| Formula | Space group | Case | Theory | Remark | Result |
|---|---|---|---|---|---|
| 4H-SiC | P63mc | As_Si–V_C, 4H polytype, charge 0, spin 1/2, on the hexagonal site of Si and the quasi-cubic site of C, about Cs symmetry, nucleus: Si with 3 C at 1.87 to 1.98 Å, 3.04 Å from the atom with the most spin, mean of 2 alike | DD-PBE0 on HSE06 geometries | - | Voronoi spin population of the atom 0.077 electrons |
| α-quartz SiO2 | P3221 | As on Si's site next to interstitial F, charge -1, spin 1/2, about C1 symmetry, nucleus: Si with 4 O at 1.60 to 1.63 Å, 3.07 Å from the atom with the most spin | PBEsol on HSE06 geometries | this charge is never the stable one | Voronoi spin population of the atom 0.007 electrons |
| c-Si | - | B_Si–Si_i, charge 0, spin 1/2, about Cs symmetry, nucleus: Si with 1 B at 2.02 Å and 3 Si at 2.35 to 2.38 Å, 2.02 Å from the atom with the most spin | HSE | this charge is never the stable one | Voronoi spin population of the atom 0.012 electrons; s contribution to the site's PAW-sphere spin magnetisation 0.002 electrons; integrated p spin density inside the atomic PAW sphere -0.004 electrons; d-orbital spin population in the atom's PAW sphere 0.005 electrons |
| baddeleyite-type HfO2 | - | point defect Cu_Hf, charge 0, spin 1/2, about C1 symmetry, nucleus: Hf with 7 O at 2.06 to 2.16 Å, 2.06 Å from the atom with the most spin | r2SCAN on HSE06 geometries | a lower, rearranged state exists | Voronoi spin population of the atom -0.017 electrons |
| beta-Si3N4 | - | P_Si–V_N, charge -1, spin 1/2, on the N site with 3 Si at a mean 1.74 Å, about C1 symmetry, nucleus: P with 3 N at 1.74 to 1.78 Å, part of the defect and with the most spin | HSE | this charge is never the stable one | Voronoi spin population of the atom 0.223 electrons; s contribution to the site's PAW-sphere spin magnetisation -0.006 electrons; integrated p spin density inside the atomic PAW sphere 0.055 electrons; d-orbital spin population in the atom's PAW sphere 0.045 electrons |